{"formula": "TiGe2/AlGaN2(000-1) Schottky contact", "xc": "r2SCAN with HSE06 band edges", "remark": "this method failed its lab check", "n-type barrier height [eV]": 1.44, "p-type barrier height [eV]": 2.75}
{"formula": "MgAu/SiGe(110) Schottky contact", "xc": "r2SCAN with HSE06 band edges", "remark": "this method failed its lab check", "n-type barrier height [eV]": 0.84, "p-type barrier height [eV]": 0.20}
{"formula": "Pd2Ga/3C-SiC(110) Schottky contact", "xc": "r2SCAN with HSE06 band edges", "remark": "this method failed its lab check", "n-type barrier height [eV]": 0.69, "p-type barrier height [eV]": 1.53}
{"formula": "YGa/ZnO(0001) Schottky contact", "xc": "r2SCAN with HSE06 band edges", "remark": "this method failed its lab check", "n-type barrier height [eV]": -0.48, "p-type barrier height [eV]": 2.98}
{"formula": "CsCl-type ThTe(100) deposited on tetragonal RbN3(001)", "xc": "r2SCAN+rVV10 with HSE06 band edges", "remark": "this method failed a lab check: a barrier's change between two metals on one substrate", "n-type barrier height [eV]": 1.75, "p-type barrier height [eV]": 3.81}
{"formula": "W5Si3/Si(111) Schottky contact, with segregated Ag", "xc": "r2SCAN with HSE06 band edges", "remark": "this method failed its lab check", "n-type barrier height [eV]": 0.53, "p-type barrier height [eV]": 0.59}
{"formula": "TiGe2/AlSb(110) Schottky contact", "xc": "r2SCAN with HSE06 band edges", "remark": "this method failed a lab check: a barrier's change between two contacts on one III–V crystal; this method failed a lab check: a barrier's change between two nitrides or other such compounds on Si or Ge", "n-type barrier height [eV]": 0.83, "p-type barrier height [eV]": 0.74}
{"formula": "amorphous Ge0.6Zr0.4O2 on monolayer WS2", "xc": "r2SCAN with hybrid band edges", "remark": "a learned potential made the glass; this method failed its lab check", "electron barrier height [eV]": 1.035, "hole barrier height [eV]": 3.21}
{"formula": "Os/GaP(110) Schottky contact", "xc": "r2SCAN with HSE06 band edges", "remark": "this method failed a lab check: a barrier's change between two contacts on one III–V crystal; this method failed a lab check: a barrier's change between two nitrides or other such compounds on Si or Ge", "n-type barrier height [eV]": 0.95, "p-type barrier height [eV]": 1.29}
{"formula": "Ti4P3/AlN(10-10) Schottky contact", "xc": "r2SCAN with HSE06 band edges", "remark": "this method failed its lab check", "n-type barrier height [eV]": 2.31, "p-type barrier height [eV]": 3.30}
{"formula": "HfC/Si(110) Schottky contact", "xc": "r2SCAN with HSE06 band edges", "remark": "this method failed its lab check", "n-type barrier height [eV]": 0.61, "p-type barrier height [eV]": 0.51}
{"formula": "ZrNi3/diamond(001) Schottky contact", "xc": "r2SCAN with HSE06 band edges", "remark": "this method failed its lab check", "n-type barrier height [eV]": 4.18, "p-type barrier height [eV]": 1.12}
{"formula": "Fe(110) deposited on TiO2-terminated BaTiO3(001) (cubic perovskite structure)", "xc": "r2SCAN+rVV10 with HSE06 band edges", "n-type barrier height [eV]": 0.12}
{"formula": "CuPd(110) deposited on MoO3(100) (molybdite structure)", "xc": "r2SCAN+rVV10 with HSE06 band edges", "n-type barrier height [eV]": 0.40}
{"formula": "tetragonal Nb4O5(101) deposited on monoclinic GeS2(001)", "xc": "r2SCAN+rVV10 with HSE06 band edges", "remark": "this method failed a lab check: a barrier's change between two metals on one substrate", "n-type barrier height [eV]": 1.42, "p-type barrier height [eV]": 2.04}
{"formula": "LaPd5 on 4H-SiC(000-1)", "xc": "r2SCAN with HSE06 band edges", "remark": "this method failed its lab check", "n-type barrier height [eV]": 1.21, "p-type barrier height [eV]": 1.93}